DFT results

scalar-relativistic Hartree-Fock predicts that the isolated neutral Nb–W diatomic system (ΔE = E_pair − ΣE_atom, lowest electronic state identified) (remark: not checked against measurements) has a two-body interaction energy at 0.8 Å separation of 615.0 eV, a two-body interaction energy at 0.9 Å separation of 367.4 eV and a two-body interaction energy at 1 Å separation of 221.3 eV.
scalar-relativistic r2SCAN predicts that the isolated neutral Li–B diatomic system (ΔE = E_pair − ΣE_atom, lowest electronic state identified) (remark: not checked against measurements) has a two-body interaction energy at 1.2 Å separation of 3.410 eV, a two-body interaction energy at 1.3 Å separation of 1.970 eV, a two-body interaction energy at 1.4 Å separation of 0.900 eV, a two-body interaction energy at 1.5 Å separation of 0.134 eV, a two-body interaction energy at 1.6 Å separation of -0.388 eV and a two-body interaction energy at 1.8 Å separation of -1.117 eV.